DFT results

* BaRh2Ir2Si4 [C2/m], gap: HSE06: Meep, on r²SCAN mask's difference in best focus between two pitches 6.0 nm, contrast of the mask's dense lines 98.1 %
* Bi2IrHf5 [I4/mcm], gap: HSE06: Meep, on r²SCAN mask's difference in best focus between two pitches 7.0 nm, contrast of the mask's dense lines 93.8 %
* Ga7InLi8Te16 [P-4], gap: HSE06: Meep, on r²SCAN+rVV10 with the gap of HSE06 mask's difference in best focus between two pitches 5.8 nm, contrast of the mask's dense lines 95.6 %
* Hg2Be3Se3 [Pmm2], gap: HSE06: an index that was given by hand (remark: with an index that was given by hand) mask's difference in best focus between two pitches 9.5 nm, thickness for an optical density of 3 at 193 nm 58 nm, contrast of the mask's dense lines 99.6 %, film's refractive index n at 193 nm 5.30, film's extinction coefficient k at 193 nm 1.58